Calculated properties

CsIOF4 in Pnma was studied in r2SCAN, where its static k value equals 5.4.

MnPd3O6 in Cmmm was studied in PBEsol+U, where its static k value equals 22.9.

Within r2SCAN, magnesium zirconium oxide (MgZr₂O₅) in Cmcm, #63 is found to have a static k value of 13.2.

Sr₄N₂S in Cmcm, #63 was studied in r2SCAN, where its static k value equals 25.9.

Within r2SCAN and PBEsol+U, hauerite (manganese disulphide) is found to have a static k value of 13.6.

lanthanum yttrium oxide (La₃Y₅O₁₂) in P1, #1 was studied in r2SCAN, where its static k value equals 14.8.

barium yttrium indium selenide (Ba₂YInSe₅) in Cmc2₁, #36 was studied in r2SCAN and r2SCAN+rVV10, where its static k value equals 13.0.

Within r2SCAN, rubidium fluorosulfite in P2₁/m, #11 is found to have a static k value of 5.0.